Calculated properties

low-density amorphous InGaZnO4 (5.24 g/cm³), Zn atom (neighbours O at 1.98, 1.98, 2.01 and 2.09 Å; nearest metal Zn at 2.80 Å; 4.44 Å from the defect) at interstitial H (charge 0; as H on metal; nearest metals Zn at 1.7 Å, In at 2.2 Å, Zn at 2.5 Å, Ga at 2.8 Å and In at 3.1 Å) by r2SCAN meta-GGA (remark: a learned potential made the glass; the structure isn't a minimum in HSE06; this form is never the stable one in HSE06) → net s spin on the atom (in its PAW sphere) -0.001 electrons, net p spin on the atom (in its PAW sphere) 0.003 electrons, net d spin on the atom (in its PAW sphere) 0.008 electrons